First-principles data

Formula  Case  Theory  Remark  Result
the reaction SiH2Cl2* → SiH2Cl* + Cl* on Si-terminated Mo3Si(110) precovered with 8.9 Cl per nm²  1.35 nm² cell  RPBE//rev-vdW-DF2  the layer rearranges into a higher form than its reference, and a lower one may exist; DFT didn't follow the whole path  ETS − E(separately adsorbed products) 0.90 eV; transition-state level on the energy profile, with the gas-phase reactant as zero 4.42 eV
the reaction SiH4* → SiH3* + H* on Ru(0001) precovered with 3.1 Me-amd per nm²  1.59 nm² cell, Me-amd: N,N'-dimethylacetamidinate  r2SCAN+rVV10//rev-vdW-DF2  the same calculation in rev-vdW-DF2 missed its lab check on clean surfaces' barriers  ETS − E(separately adsorbed products) 0.74 eV
N2H4* dissociation to 2 NH2* on the Ir(211) surface covered with 9.1 NH per nm²  lateral cell area: 1.09 nm²  optB88-vdW//rev-vdW-DF2  the same calculation in rev-vdW-DF2 missed its lab check on clean surfaces' barriers; the layer rearranges into a higher form than its reference, and a lower one may exist; the barrier may be too high, as the path starts above the reactants' lowest state; the saddle has no imaginary mode on a rigid slab; the barrier may be too low, as DFT didn't follow the whole path  ETS − E(separately adsorbed products) 1.89 eV
Si3H8* → SiH3SiH2* + SiH3* on the (100) face of CoSi, Co/Si-terminated, with 3.4 CO nm⁻² preadsorbed  lateral cell area: 1.17 nm²  RPBE//rev-vdW-DF2  the barrier may be too low, as DFT didn't follow the whole path  ETS − E(separately adsorbed products) 2.01 eV; transition-state level on the energy profile, with the gas-phase reactant as zero -0.40 eV; TS energy shift, covered minus clean surface, gas-referenced 1.26 eV
SiHCl3(ads) → SiHCl2(ads) + Cl(ads) on NbSi2(10-12) (Si termination, F precoverage 16.3 nm⁻²)  lateral cell area: 1.53 nm²  r2SCAN+rVV10//rev-vdW-DF2  the same calculation in rev-vdW-DF2 missed its lab check on clean surfaces' barriers; the surface itself rearranges; the layer rearranges into a higher form than its reference, and a lower one may exist; an adsorbed state may be short-lived; the layer has a lower arrangement that the search missed; the barrier may be too high, as the path starts above the reactants' lowest state; may include a further rebuilding of the surface  ETS − E(separately adsorbed products) 2.71 eV